(110) orthorhombic Fe₂PtNi surface (Pmmm, #47), 6.4 Å thick film; GGA-PBE; magnetic moment: 1.7 μB per atom
NiCu2Al3, (10-10) film, about 7 Å thick ({211} on the underlying cubic axes), with Co for the outermost Al; GGA-PBEsol; magnetic moment: 0.2 μB per atom
YN, (001) thin film, thickness ≈ 7 Å, Gd substituted for the outermost Y; PBEsol+U; magnetic moment: 2.3 μB per atom
Fe, (001) thin film, thickness ≈ 8 Å, Ni substituted for the outermost Fe; GGA-PBEsol (remark: doubtful: the cells may be in different spin or electronic states, so their differences needn't come from the stated change); magnetic moment: 1.7 μB per atom
PtMn (P4/mmm); GGA-PBE; magnetic moment: 2.2 μB per atom
rhombohedral MnBi₂Te₄ (R3̄m, #166), 2D slab, 2 ML; DFT-LDA; magnetic moment: 0.7 μB per atom
orthorhombic RbCuBr₃ (Pbcn, #60); r²SCAN (remark: not the ground state); magnetic moment: 0.2 μB per atom
(001) rock salt TbN surface, 4.9 Å thick film; GGA-PBE; magnetic moment: 3.0 μB per atom
rhombohedral TiCrCl₆ (R3, #146), 2D slab, 2 ML; rev-vdW-DF2; magnetic moment: 0.5 μB per atom
orthorhombic Cd₃CoSe₄ (Amm2, #38); RPBE; magnetic moment: 0.4 μB per atom
rhombohedral Zr₂VZn₃ (R3̄m, #166); DFT-LDA; magnetic moment: 0.0 μB per atom
(001) cubic V₄GaS₈ surface (F4̄3m, #216), 14.4 Å thick film; WC; magnetic moment: 0.3 μB per atom